Computed values

[r2SCAN meta-GGA] a stack of amorphous Al2O3 between Ru(0001) electrodes, interface 2 (remark: one small model of the interface): areal density of electrode–oxide Ru-Al bonds = 8.4 per nm², average Ru-Al bond length across the metal gate/oxide interface = 2.74 angstrom, areal density of electrode–oxide Ru-O bonds = 7.4 per nm², average Ru-O bond length across the metal gate/oxide interface = 2.18 angstrom